Computed values

Al₄IrLa₂Rh [Amm2, no. 38], 193Ir Mössbauer resonance
functional: r2SCAN
quadrupole splitting (Ir): 4.80 mm/s
field gradient Vzz (Ir): 30.5 ×10²¹ V/m²
field gradient's asymmetry (Ir): 0.35

Rh₂SiV [I4/mmm, no. 139]
functional: r2SCAN with spin–orbit coupling
orbital moments (spins along c, V): 0.015 μB

Ga₅IrLaPt [Imm2, no. 44]
functional: r2SCAN
quadrupole coupling size (Ir): 67.3 MHz
highest NQR line (Ir): 38.3 MHz
field gradient Vzz (Pt): -5.78 ×10²¹ V/m²
field gradient's asymmetry (Pt): 0.08

BaPuS₃ [Pnma, no. 62]
functional: r2SCAN+rVV10
calculated band gap with spin-orbit coupling: 0.45 eV

CdN₈Na₄U₃ [R-3m, no. 166], Ni substituting for U (NiU)
functional: r2SCAN with HSE06 band edges
unpaired electrons (charge 0): 2

Ni₂Pd₆V [C2/m, no. 12]
functional: r2SCAN with spin–orbit coupling
magnetic anisotropy constant: 0.032 MJ/m³
magnetic anisotropy energy: 0.0084 meV per magnetic atom

AgLa₇Mn₈O₂₃ [Pm, no. 6]
functional: r2SCAN+U
magnetisation: 0.78 T
spin polarisation at Fermi level: 100 %

vacancy-ordered double perovskite Cs₂I₆Pd, hole transport
functional: HSE06 with spin–orbit coupling
Seebeck coefficient at 300 K (doping 1e+18 per cm³): 599 μV/K
Seebeck coefficient at 300 K (doping 1e+19 per cm³): 403 μV/K
Seebeck coefficient at 300 K (doping 1e+20 per cm³): 218 μV/K
Seebeck coefficient at 300 K (doping 1e+21 per cm³): 90 μV/K

Al₄C₄Si [P6₃mc, no. 186], n-type conduction
functional: HSE06 with spin–orbit coupling
Seebeck coefficient at 600 K (doping 1e+18 per cm³): -551 μV/K
Seebeck coefficient at 600 K (doping 1e+19 per cm³): -354 μV/K
Seebeck coefficient at 600 K (doping 1e+20 per cm³): -171 μV/K
Seebeck coefficient at 600 K (doping 1e+21 per cm³): -49 μV/K

H₆MnNa₃ [Fm-3m, no. 225]
functional: r2SCAN
volume: 10.7 Å³ per atom

Zr3Au2In [P4/mmm]
functional: r2SCAN
universal anisotropy index: 1.2

CoIrNi₁₄ [Amm2, no. 38]
functional: r2SCAN with spin–orbit coupling
orbital moments (spins along a, Ir): 0.095 μB
orbital moments (spins along c, Ir): 0.096 μB